Simulation summary

| Crystal | System | Theory | Remark | Result |
|---|---|---|---|---|
| H₃PO₄-induced splitting of WO₂(OH)-OWO₂OH (WO₃ model cluster) at its W–O bond under aqueous conditions | 1 further explicit water, 1 mol/L etchant, metal-first pathway (the new group binds the metal first) | ωB97M-V/SMD//B3LYP-D4 | this method missed its lab check; the metal has fewer neighbors than in many solids, so may react far more easily than its film; the metal may hold too few waters; ωB97M-V's barriers on metals are below measured ones; forms with a further bridge, which can be much lower, were left out | largest free energy barrier at 25 °C measured from the reactants or any preceding minimum 34.5 kJ mol⁻¹; log10 of the per-bond transition state theory rate in s⁻¹ at 25 °C in 1 M etchant 6.7 |
| solution-phase oxidation by HO₂⁻ of the Si–Ge linkage in Si(GeH₃)(OH)₂–GeH₃ (a cluster mimicking SiGe, with water as solvent) | microsolvated by 6 additional H2O, c(etchant) = 1 mol/L, oxidation in multiple steps | LC-ωPBE-D3(BJ)/SMD//B3LYP-D4 | this method missed its lab check; ωB97M-V's barriers for Ge and SiGe are far above those from measured etch rates | largest free energy barrier at 25 °C measured from the reactants or any preceding minimum 62.8 kJ mol⁻¹; log10 of the per-bond transition state theory rate in s⁻¹ at 25 °C in 1 M etchant 1.8 |
| the aqueous cleavage of the Si-H bond of SiH2(OH)-H by HF | 3 further explicit waters, etchant at 1 mol/L, associative path | r2SCAN-D4/SMD//B3LYP-D4 | this method missed its lab check | largest free energy barrier at 25 °C measured from the reactants or any preceding minimum 45.7 kJ mol⁻¹; log10 of the per-bond transition state theory rate in s⁻¹ at 25 °C in 1 M etchant 4.8 |
| aqueous reaction SiF₃-CH₃ + H2O (Si–C cleavage, low-k organosilicate cluster model) | in neat water with 6 additional explicit waters, associative route | ωB97M-V/SMD//B3LYP-D4 | this method missed its lab check | largest free energy barrier at 25 °C measured from the reactants or any preceding minimum 145.3 kJ mol⁻¹; log10 k (Eyring, per bond, k in s⁻¹, 25 °C, pure water) -12.7 |
| Si–O bond cleavage in the silicon oxynitride cluster model Si(NH₂)(OH)₂-OSiH₃ by H₂PO₄⁻ in aqueous solution | with 3 extra explicit water molecules and 1 M etchant, via an associative route | ωB97M-V/C-PCM//B3LYP-D4 | this method missed its lab check; probably overstates the barrier, as another protonated group would leave first | largest free energy barrier at 25 °C measured from the reactants or any preceding minimum 77.9 kJ mol⁻¹; log10 of the per-bond transition state theory rate in s⁻¹ at 25 °C in 1 M etchant -0.9 |
| aqueous Si(CH₃)(OH)₂-NHSiH₃ + H₃PO₄ + H₃O⁺ reaction (Si–N cleavage, SiCN cluster model) | associative mechanism, 3 additional explicit waters, preformed etchant complex at 1 mol/L | ωB97M-V/SMD//B3LYP-D4 | this method missed its lab check; ωB97M-V's Si-N barriers are far below those from measured etch rates | largest free energy barrier at 25 °C measured from the reactants or any preceding minimum 42.2 kJ mol⁻¹; log10 k (Eyring, per bond, k in s⁻¹, 25 °C, 1 M preassociated etchant) 5.4 |
| aqueous-phase oxidation of Si(OH)₃-Ge(SiH₃)₃ (a model cluster for SiGe) with H₂O₂ at the Si-Ge bond | microsolvated by 3 additional H2O, c(etchant) = 1 mol/L, oxidation in multiple steps | PBE0-D3(BJ)/SMD//B3LYP-D4 | this method missed its lab check; ωB97M-V's barriers for Ge and SiGe are far above those from measured etch rates | largest free energy barrier at 25 °C measured from the reactants or any preceding minimum 68.7 kJ mol⁻¹; log10 of the per-bond transition state theory rate in s⁻¹ at 25 °C in 1 M etchant 0.8 |
| H₃O⁺-driven hydrolytic Si–C bond breaking in aqueous solution for SiF₃–C₆H₅, a cluster model of an unexposed or plasma-treated low-k film | 3 extra explicit H2O, [etchant] = 1 M, associative alternative to the lowest pathway found | PBE0-D3(BJ)/SMD//B3LYP-D4 | this method missed its lab check; probably too high, as the hydronium must stay beside the bond | largest free energy barrier at 25 °C measured from the reactants or any preceding minimum 146.7 kJ mol⁻¹ |
| H₃PO₄-assisted hydrolysis of the Si–H bond in Si(OH)₃-H in aqueous solution | with 3 extra explicit water molecules and 1 M etchant, via an associative route | ωB97M-V/SMD//B3LYP-D4 | this method missed its lab check | largest free energy barrier at 25 °C measured from the reactants or any preceding minimum 105.2 kJ mol⁻¹; log10 of the per-bond transition state theory rate in s⁻¹ at 25 °C in 1 M etchant -5.6; dilute-limit log k at 25 °C (k = second-order Eyring rate constant per bond in M⁻¹ s⁻¹) -5.6 |
| the aqueous cleavage of the Si-Ge bond of SiH(OH)2-GeH3 (a cluster model of SiGe) by NH2O⁻ | 3 further explicit waters, etchant at 1 mol/L, associative path | PBE0-D3(BJ)/SMD//B3LYP-D4 | this method missed its lab check; ωB97M-V's barriers for Ge and SiGe are far above those from measured etch rates | largest free energy barrier at 25 °C measured from the reactants or any preceding minimum 45.9 kJ mol⁻¹; log10 of the per-bond transition state theory rate in s⁻¹ at 25 °C in 1 M etchant 4.8 |
| hydrolytic cleavage of the molybdenum–oxygen bond of the MoO₃ model compound MoO₂(OH)-OMoO₂OH by H2O in an aqueous medium | no added explicit water, 1 mol L⁻¹ etchant, hydrolytic cleavage path | PBE0-D3(BJ)/SMD//B3LYP-D4 | this method missed its lab check; the metal has fewer neighbors than in many solids, so may react far more easily than its film; the metal may hold too few waters; ωB97M-V's barriers on metals are below measured ones; forms with a further bridge, which can be much lower, were left out | largest free energy barrier at 25 °C measured from the reactants or any preceding minimum 35.1 kJ mol⁻¹; log10 k (Eyring, per bond, k in s⁻¹, 25 °C, pure water) 6.6 |
| NH₄⁺-assisted cleavage by F⁻ of the Si–Ge bond in a SiH₂(GeH₃)-GeH₃ cluster representing SiGe in water | associative mechanism, 3 additional explicit waters, preformed etchant complex at 1 mol/L | ωB97M-V/C-PCM//B3LYP-D4 | this method missed its lab check; ωB97M-V's barriers for Ge and SiGe are far above those from measured etch rates | largest free energy barrier at 25 °C measured from the reactants or any preceding minimum 79.8 kJ mol⁻¹; log10 k (Eyring, per bond, k in s⁻¹, 25 °C, 1 M preassociated etchant) -1.2 |